DFT results

r2SCAN predicts that MgBeSi2As4 in I-4, #82 has a Si 3p electron count per atom (filled states) of 2.4, an As 4s electron count per atom (filled states) of 1.5, a centroid of the occupied As 4s PDOS (E_VBM = 0) of -10.79 eV, an As 4p electron count per atom (filled states) of 3.9 and a centroid of the occupied As 4p PDOS (E_VBM = 0) of -2.68 eV.
r2SCAN predicts that Y5Al4 in P21/c has an Y 4d electron count per atom (filled states) of 1.9, a centroid of the occupied Y 4d PDOS (EF = 0) of -1.33 eV, an Al 3p electron count per atom (filled states) of 2.5 and a centroid of the occupied Al 3p PDOS (EF = 0) of -1.43 eV.
r2SCAN+U gives Zn2Mn9O13 in P-1, #2 a Zn 3d electron count per atom (filled states) of 9.9, a centroid of the occupied Zn 3d PDOS (E_VBM = 0) of -6.00 eV, a Mn 3d electron count per atom (filled states) of 5.1, a centroid of the occupied Mn 3d PDOS (E_VBM = 0) of -3.68 eV, an O 2p electron count per atom (filled states) of 5.2 and a centroid of the occupied O 2p PDOS (E_VBM = 0) of -4.40 eV.
r2SCAN gives orthorhombic Zr7Ni10 in Cmce, #64 a Zr 4d electron count per atom (filled states) of 3.2, a centroid of the occupied Zr 4d PDOS (EF = 0) of -2.41 eV, a Ni 3d electron count per atom (filled states) of 8.8 and a centroid of the occupied Ni 3d PDOS (EF = 0) of -2.06 eV.
r2SCAN gives YRhGe2 in Immm, #71 an Y 4d electron count per atom (filled states) of 2.1, a centroid of the occupied Y 4d PDOS (EF = 0) of -2.68 eV, a Rh 4d electron count per atom (filled states) of 8.4, a centroid of the occupied Rh 4d PDOS (EF = 0) of -2.93 eV, a Ge 4s electron count per atom (filled states) of 1.4 and a centroid of the occupied Ge 4s PDOS (EF = 0) of -8.89 eV.
r2SCAN gives Na3ErY2S6 in C2/m, #12 an Er 5d electron count per atom (filled states) of 1.8, an Y 4d electron count per atom (filled states) of 1.7, a S 3p electron count per atom (filled states) of 4.9 and a centroid of the occupied S 3p PDOS (E_VBM = 0) of -1.54 eV.
r2SCAN gives La3YPt8 in R3m, #160 a La 5d electron count per atom (filled states) of 2.2, a centroid of the occupied La 5d PDOS (EF = 0) of -3.32 eV, a La 4f electron count per atom (filled states) of 0.2, a centroid of the occupied La 4f PDOS (EF = 0) of -2.52 eV, an Y 4d electron count per atom (filled states) of 1.9 and a centroid of the occupied Y 4d PDOS (EF = 0) of -3.16 eV.
r2SCAN predicts that Sc3IrIn3Sn2 in P-62m, #189 has a Sc 3d electron count per atom (filled states) of 1.8, a centroid of the occupied Sc 3d PDOS (EF = 0) of -2.07 eV, an Ir 5d electron count per atom (filled states) of 8.1, a centroid of the occupied Ir 5d PDOS (EF = 0) of -3.04 eV, an In 5s electron count per atom (filled states) of 1.1 and a centroid of the occupied In 5s PDOS (EF = 0) of -6.70 eV.
r2SCAN gives V6Ge2B in P-62m a V 3d electron count per atom (filled states) of 4.0, a centroid of the occupied V 3d PDOS (EF = 0) of -1.91 eV, a Ge 4s electron count per atom (filled states) of 1.4, a centroid of the occupied Ge 4s PDOS (EF = 0) of -9.66 eV, a Ge 4p electron count per atom (filled states) of 3.1 and a centroid of the occupied Ge 4p PDOS (EF = 0) of -3.78 eV.
r2SCAN gives Pd8Ga2Ge in C2/m, #12 a Ge 4s electron count per atom (filled states) of 1.4, a centroid of the occupied Ge 4s PDOS (EF = 0) of -9.50 eV, a Ge 4p electron count per atom (filled states) of 2.6 and a centroid of the occupied Ge 4p PDOS (EF = 0) of -4.16 eV.
r2SCAN gives LaIr2Ga5 in Immm, #71 a La 5d electron count per atom (filled states) of 2.0, a centroid of the occupied La 5d PDOS (EF = 0) of -2.61 eV, a La 4f electron count per atom (filled states) of 0.2, a centroid of the occupied La 4f PDOS (EF = 0) of -1.46 eV, an Ir 5d electron count per atom (filled states) of 8.1 and a centroid of the occupied Ir 5d PDOS (EF = 0) of -3.03 eV.
r2SCAN gives AgZn3Al2 in Pmc2_1, #26 an Ag 4d electron count per atom (filled states) of 9.8, a centroid of the occupied Ag 4d PDOS (EF = 0) of -5.95 eV, a Zn 3d electron count per atom (filled states) of 10, a centroid of the occupied Zn 3d PDOS (EF = 0) of -8.12 eV, an Al 3p electron count per atom (filled states) of 2.9 and a centroid of the occupied Al 3p PDOS (EF = 0) of -4.45 eV.
r2SCAN gives Pd2Au3Bi4 in C2/m, #12 a Bi 6p electron count per atom (filled states) of 3.1 and a centroid of the occupied Bi 6p PDOS (EF = 0) of -3.27 eV.
r2SCAN+rVV10 gives C32H30O8S2 in P-1, #2 a S 3p electron count per atom (filled states) of 4.0 and a centroid of the occupied S 3p PDOS (E_VBM = 0) of -3.26 eV.
r2SCAN predicts that ScNbCo2 in P4/mmm, #123 has a Sc 3d electron count per atom (filled states) of 1.9, a centroid of the occupied Sc 3d PDOS (EF = 0) of -1.93 eV, a Nb 4d electron count per atom (filled states) of 4.4, a centroid of the occupied Nb 4d PDOS (EF = 0) of -2.60 eV, a Co 3d electron count per atom (filled states) of 7.8 and a centroid of the occupied Co 3d PDOS (EF = 0) of -2.34 eV.
r2SCAN gives La2Fe4Co13 in R3m, #160 a Co 3d electron count per atom (filled states) of 7.7 and a centroid of the occupied Co 3d PDOS (EF = 0) of -2.74 eV.
r2SCAN predicts that In2GaF8 in C2/m has an In 5s electron count per atom (filled states) of 0.7, a centroid of the occupied In 5s PDOS (EF = 0) of -6.22 eV, an In 5p electron count per atom (filled states) of 0.6, a centroid of the occupied In 5p PDOS (EF = 0) of -7.99 eV, a Ga 4s electron count per atom (filled states) of 0.5 and a centroid of the occupied Ga 4s PDOS (EF = 0) of -10.42 eV.
r2SCAN predicts that Sr2MgAu7 in P-4m2, #115 has an Au 5d electron count per atom (filled states) of 9.8 and a centroid of the occupied Au 5d PDOS (EF = 0) of -4.49 eV.
r2SCAN predicts that MgHf3N in Cmcm, #63 has a Hf 5d electron count per atom (filled states) of 3.0, a centroid of the occupied Hf 5d PDOS (EF = 0) of -1.92 eV, a N 2p electron count per atom (filled states) of 4.1 and a centroid of the occupied N 2p PDOS (EF = 0) of -5.40 eV.
r2SCAN predicts that Cs5Ac2F12 in C2/m, #12 has a Cs 5p electron count per atom (filled states) of 5.9, a centroid of the occupied Cs 5p PDOS (EF = 0) of -4.93 eV, an Ac 6d electron count per atom (filled states) of 0.9, a centroid of the occupied Ac 6d PDOS (EF = 0) of -1.64 eV, an Ac 5f electron count per atom (filled states) of 0.4 and a centroid of the occupied Ac 5f PDOS (EF = 0) of -1.13 eV.
r2SCAN+U predicts that MnP4O11 in P21/c has a Mn 3d electron count per atom (filled states) of 5.1, a centroid of the occupied Mn 3d PDOS (E_VBM = 0) of -1.52 eV, a P 3p electron count per atom (filled states) of 1.0, a centroid of the occupied P 3p PDOS (E_VBM = 0) of -7.26 eV, an O 2p electron count per atom (filled states) of 4.8 and a centroid of the occupied O 2p PDOS (E_VBM = 0) of -4.70 eV.
r2SCAN predicts that YPdIn5 in P4/mmm, #123 has an Y 4d electron count per atom (filled states) of 2.4, a centroid of the occupied Y 4d PDOS (EF = 0) of -2.53 eV, a Pd 4d electron count per atom (filled states) of 9.3, a centroid of the occupied Pd 4d PDOS (EF = 0) of -3.78 eV, an In 5s electron count per atom (filled states) of 1.1 and a centroid of the occupied In 5s PDOS (EF = 0) of -5.90 eV.
r2SCAN predicts that Rh4Si3P in Pm, #6 has a Rh 4d electron count per atom (filled states) of 8.3, a centroid of the occupied Rh 4d PDOS (EF = 0) of -3.32 eV, a Si 3p electron count per atom (filled states) of 2.6, a centroid of the occupied Si 3p PDOS (EF = 0) of -4.21 eV, a P 3p electron count per atom (filled states) of 3.3 and a centroid of the occupied P 3p PDOS (EF = 0) of -5.02 eV.
r2SCAN gives MgFe3Ru3P4 in P-6m2, #187 a Fe 3d electron count per atom (filled states) of 6.7, a centroid of the occupied Fe 3d PDOS (EF = 0) of -3.01 eV, a Ru 4d electron count per atom (filled states) of 7.5, a centroid of the occupied Ru 4d PDOS (EF = 0) of -3.14 eV, a P 3p electron count per atom (filled states) of 3.7 and a centroid of the occupied P 3p PDOS (EF = 0) of -5.35 eV.
r2SCAN predicts that LaPd2F8 in C2/m has a F 2p electron count per atom (filled states) of 5.5 and a centroid of the occupied F 2p PDOS (E_VBM = 0) of -3.74 eV.
r2SCAN predicts that YRhIrGe2 in I-4m2, #119 has an Y 4d electron count per atom (filled states) of 2.0, a centroid of the occupied Y 4d PDOS (EF = 0) of -2.98 eV, a Rh 4d electron count per atom (filled states) of 8.4, a centroid of the occupied Rh 4d PDOS (EF = 0) of -3.24 eV, an Ir 5d electron count per atom (filled states) of 8.1 and a centroid of the occupied Ir 5d PDOS (EF = 0) of -3.47 eV.
r2SCAN predicts that La2RhAl in Amm2, #38 has a La 5d electron count per atom (filled states) of 2.2, a centroid of the occupied La 5d PDOS (EF = 0) of -1.69 eV, a La 4f electron count per atom (filled states) of 0.2, a centroid of the occupied La 4f PDOS (EF = 0) of -1.54 eV, a Rh 4d electron count per atom (filled states) of 8.4 and a centroid of the occupied Rh 4d PDOS (EF = 0) of -2.53 eV.
r2SCAN+rVV10 gives C11H14Cl3NO6 in P2_1, #4 a C 2p electron count per atom (filled states) of 2.5, a centroid of the occupied C 2p PDOS (E_VBM = 0) of -5.15 eV, a H 1s electron count per atom (filled states) of 0.7, a centroid of the occupied H 1s PDOS (E_VBM = 0) of -4.80 eV, an O 2p electron count per atom (filled states) of 4.5 and a centroid of the occupied O 2p PDOS (E_VBM = 0) of -3.49 eV.
r2SCAN predicts that V2Pt9Al in P4/mmm, #123 has a V 3d electron count per atom (filled states) of 3.7, a centroid of the occupied V 3d PDOS (EF = 0) of -2.44 eV, a Pt 5d electron count per atom (filled states) of 8.9, a centroid of the occupied Pt 5d PDOS (EF = 0) of -3.88 eV, an Al 3p electron count per atom (filled states) of 2.1 and a centroid of the occupied Al 3p PDOS (EF = 0) of -5.15 eV.
r2SCAN predicts that BaGaGe in P63/mmc has a Ge 4s electron count per atom (filled states) of 1.4, a centroid of the occupied Ge 4s PDOS (EF = 0) of -8.79 eV, a Ge 4p electron count per atom (filled states) of 3.3 and a centroid of the occupied Ge 4p PDOS (EF = 0) of -2.75 eV.
r2SCAN gives Cu10ZnFe4Sn5S20 in I-42m, #121 a Cu 3d electron count per atom (filled states) of 9.7, a centroid of the occupied Cu 3d PDOS (E_VBM = 0) of -2.08 eV, a Zn 3d electron count per atom (filled states) of 10, a centroid of the occupied Zn 3d PDOS (E_VBM = 0) of -7.55 eV, a Fe 3d electron count per atom (filled states) of 6.4 and a centroid of the occupied Fe 3d PDOS (E_VBM = 0) of -3.16 eV.
r2SCAN predicts that Ag2CdF4 in Cmmm, #65 has an Ag 4d electron count per atom (filled states) of 10, a centroid of the occupied Ag 4d PDOS (E_VBM = 0) of -1.22 eV, a Cd 4d electron count per atom (filled states) of 10, a centroid of the occupied Cd 4d PDOS (E_VBM = 0) of -6.97 eV, a F 2p electron count per atom (filled states) of 5.7 and a centroid of the occupied F 2p PDOS (E_VBM = 0) of -3.97 eV.